HfCr2 (space group Fd-3m) was studied in DFT-HSE06, where its lowest optical phonon frequency at Γ (imaginary shown as negative) equals 171.8 cm-1.

Within r2SCAN-L, TaCo2Ni (space group P4/mmm) is found to have a density of states N(E) averaged over approximately E_F ± 0.2 eV of 0.387 states/eV per atom, a mean Fermi speed of 2.877 10⁵ m/s, a spin polarization P close to the Fermi level of -82.17 % and a max. atomic spin moment m_s of 0.516 μB.